formula & system & theory & density of states N(E) averaged over approximately E_F ± 0.2 eV [states/eV per atom] & spin polarisation in the vicinity of the Fermi level [%] & largest local magnetic moment (spin contribution) [μB] & strain energy [meV/atom] & uniaxial stress (tension positive) [N/m] \\
\hline
CoMoS2Se2 & freestanding sheet, uniaxial strain of -3% in the sheet plane, transverse to the shortest primitive vector & GGA-PBE & 0.568 & 62.22 & 0.734 & 5.439 & -1.727 \\